Ca2PH (P-3m1, no. 164)
functional: DFT (r2SCAN)
remark: doubtful
hole mass (harmonic mean over directions): 1.018 m_e

scandium silver fluoride ScAgF4 (P4/mmm, no. 123)
functional: DFT (r2SCAN)
remark: doubtful
hole mass (harmonic mean over directions): 4.576 m_e

magnesium thorium iodide MgThI6 (P-31m, no. 162)
functional: HSE06+D3(BJ)
hole mass (harmonic mean over directions): 0.984 m_e
shear modulus (Hill average): 8.34 GPa
Young's modulus (Hill average): 20.81 GPa
elastic constant C11: 25.10 GPa
elastic constant C12: 5.90 GPa
elastic constant C13: 3.87 GPa

calcium silver gallium telluride Ca2AgGaTe4 (I-42m, no. 121)
functional: DFT (r2SCAN)
hole mass (harmonic mean over directions): 2.370 m_e

Ag2ZnSiS3Se (Cm)
functional: DFT (LDA)
remark: doubtful
hole mass (harmonic mean over directions): 0.775 m_e

Na3LiTe2 (P-4m2)
functional: LDA (VWN)
hole mass (harmonic mean over directions): 0.585 m_e

lithium calcium borate (P-1, no. 2)
functional: optPBE-vdW
remark: doubtful
hole mass (harmonic mean over directions): 3.551 m_e

Cs3Rb2LiSb2 (R-3m)
functional: rev-vdW-DF2
hole mass (harmonic mean over directions): 1.248 m_e

strontium metasilicate (P212121, no. 19)
functional: DFT (LDA)
remark: doubtful
hole mass (harmonic mean over directions): 3.751 m_e

SrZnSi2N4 (I-4, no. 82)
functional: GLLB-SC
hole mass (harmonic mean over directions): 1.952 m_e

zinc cadmium indium sulfide Zn2Cd3In2S8 (F222, no. 22)
functional: PBEsol+D3
hole mass (harmonic mean over directions): 0.494 m_e

NaHTe (P21/m, no. 11)
functional: DFT (r2SCAN)
hole mass (harmonic mean over directions): 0.698 m_e

magnesium zinc selenide MgZn2Se3 (Imm2, no. 44)
functional: r²SCAN+D3(BJ)-ATM
hole mass (harmonic mean over directions): 0.368 m_e

CsTaOBrCl3 (P1, no. 1)
functional: TPSS
remark: doubtful
hole mass (harmonic mean over directions): 2.088 m_e

Zn2AlNO2 (Cmc21, no. 36)
functional: PBEsol+D3(BJ)
hole mass (harmonic mean over directions): 0.974 m_e

cesium rubidium telluride CsRb3Te2 (P-4m2, no. 115)
functional: DFT (LDA)
hole mass (harmonic mean over directions): 1.944 m_e

Mg2AgAlS4 (I-42m)
functional: DFT (LDA)
hole mass (harmonic mean over directions): 1.800 m_e

lithium gallium selenide (P-4m2, no. 115)
functional: rSCAN
remark: doubtful
hole mass (harmonic mean over directions): 0.518 m_e

CsKGaInCl6 (R3, no. 146)
functional: DFT-PBEsol
hole mass (harmonic mean over directions): 0.910 m_e
shear modulus (Hill average): 6.24 GPa
Young's modulus (Hill average): 17.02 GPa
elastic constant C11: 30.93 GPa
elastic constant C12: 17.87 GPa

cesium potassium lanthanum iodide Cs2KLaI6 (Fm-3m, no. 225)
functional: r²SCAN+D3(BJ)
remark: doubtful
hole mass (harmonic mean over directions): 1.344 m_e

AsSeCl (C2/m, no. 12)
functional: rVV10
hole mass (harmonic mean over directions): 0.669 m_e
shear modulus (Hill average): 11.66 GPa
Young's modulus (Hill average): 30.75 GPa
Poisson's ratio (Hill average): 0.318

francium bismuth chloride FrBiCl6 (R-3, no. 148)
functional: SOGGA
remark: doubtful
hole mass (harmonic mean over directions): 2.960 m_e

Pb6SeSTe4 (C2/m, no. 12)
functional: DFT (r2SCAN)
remark: doubtful
hole mass (harmonic mean over directions): 0.134 m_e

CsAuICl (Cm, no. 8)
functional: WC
hole mass (harmonic mean over directions): 1.607 m_e